alpha-cristobalite SiO2(101) with 4.9 surface Si-H sites/nm², reaction Si-H* + HfCl4 → Si-Cl* + HfHCl3, 1.63 nm² supercell, gas pressure 10 Pa; transition-state theory on ωB97M-V//r²SCAN+rVV10 (remark: r2SCAN+rVV10 missed its lab check on sticking probabilities); E_a(from adsorbed state, 250 °C) in the Arrhenius rate law 1.01 eV; log10 of the forward rate constant from the adsorbed state (s⁻¹) at 250 °C 1.9; lg(k_rev/s⁻¹), T = 250 °C 9.8; log10 of the reactive sticking probability at 250 °C -11.0
β-Si3N4(0001) with mixed OH/NH termination (6.0 and 6.0 groups per nm², respectively), reaction O-H* + Hf(NO3)4 → O-Hf(NO3)3* + HNO3, 1.50 nm² supercell, gas pressure 10 Pa; transition-state theory on ωB97M-V//r²SCAN+rVV10 (remark: r2SCAN+rVV10 missed its lab check on sticking probabilities; includes a surface proton's move; the slab has a lower form); E_a(from adsorbed state, 250 °C) in the Arrhenius rate law 1.05 eV; log10 of the forward rate constant from the adsorbed state (s⁻¹) at 250 °C 2.0